First-principles data

Formula, Symmetry, Functional, Imaginary dielectric function ε2 (interband only) at 3 eV, Imaginary dielectric function ε2 (interband only) at 5 eV
Au₃Y, Pm-3n, r2SCAN, 13, 6.3